Hg2Cd4Se2TeS3 (C2), at 4 GPa; hybrid DFT (HSE06); lowest Γ-point phonon frequency excluding acoustic modes (imaginary reported as negative): 14.50 1/cm
rock-salt tantalum carbide (Fm-3m), [111] axis strained uniaxially by -1.5%; PET-MAD-S 1.6 (machine-learned potential); energy relative to the unstrained structure: 1.931 meV atom⁻¹; uniaxial stress (+ tensile, − compressive): -3.574 GPa
ScCs2Cl5 (P4/mmm); DFT (r2SCAN); lowest Γ-point phonon frequency excluding acoustic modes (imaginary reported as negative): 41.78 1/cm; direction-averaged optical dielectric constant: 2.547; n_avg (long-wavelength limit, mean over directions): 1.596; n_e − n_o: 0.048
Nb6TiZr2 (Fmmm); DFT (r2SCAN); lowest Γ-point phonon frequency excluding acoustic modes (imaginary reported as negative): 95.66 1/cm
SnSiO4 (Cmmm); DFT (r2SCAN); cell volume per atom: 9.8 Å^3/atom
Ca4Cu4SbAs3 (I4mm); SevenNet-l3i5 (machine-learned potential); cell volume per atom: 20.6 Å^3/atom
V2Ru (P4/mmm); DFT (r2SCAN) (remark: without LO-TO splitting); highest phonon wavenumber at q = 0 (without LO–TO splitting): 330 1/cm
NiInSb (F-43m); MACE-MPA-0 (machine-learned potential); lowest Γ-point phonon frequency excluding acoustic modes (imaginary reported as negative): 127.8 1/cm